Calculated properties

crystal  symmetry  functional  result
Ir5Ga  Cmmm  r2SCAN  average Bader volume per Ir atom 15.1 Å^3; average Bader volume per Ga atom 9.7 Å^3
Ba6Te3SeI2  C2/m  r²SCAN+rVV10  Ba 5d partial density of states at the Fermi level per eV per Ba atom 0.62; Te 5s partial density of states at the Fermi level per eV per Te atom 0.001; Te 5p partial density of states at the Fermi level per eV per Te atom 0.037; Se 4p partial density of states at the Fermi level per eV per Se atom 0.038; I 5p partial density of states at the Fermi level per eV per I atom 0.029
Ag2SiS3  P2_1/c  r²SCAN shifted to the HSE06 gap  refractive index (589 nm, 4° from c) 2.48; refractive index along the b axis at 589 nm 2.53; RI at 589 nm (almost normal to the bc plane) 2.54
Mg2RhGe  P63/mmc  r2SCAN  σ_abs/V for a small spherical nanoparticle in water at λ = 400–700 nm 22 μm²/μm³; σ_abs/V for a small spherical nanoparticle in water at λ = 700–1350 nm 4.4 μm²/μm³
lanthanum rhodium antimonide LaRhSb  I4_1md  r²SCAN+rVV10  real part ε_1 of the complex permittivity for 633 nm light -3.7; optical dielectric constant (imaginary part, 633 nm) 18
BaAl2Cl8 (barium tetrachloroaluminate)  P2/c  r²SCAN+rVV10  hole mass 5° off the c-axis 2.7 m0; effective mass of holes in the b direction 4.3 m0; m_h* (5° from a*) 23 m0
C26H10F8  P-1  r²SCAN+rVV10  NN C–H separation 1.08 angstrom; NN C–F separation 1.33 angstrom; C–C nearest-neighbor distance 1.36 angstrom
Nb-Mo-Cu compound Nb5Mo4Cu  P4/mmm  r2SCAN  electric field gradient V_zz at Cu -0.69 ×10²¹ V/m²; copper electric field gradient (EFG) asymmetry parameter 0.00; absolute value of eQV_zz/h at the copper nucleus 3.69 MHz; highest nuclear quadrupole resonance frequency of copper 1.84 MHz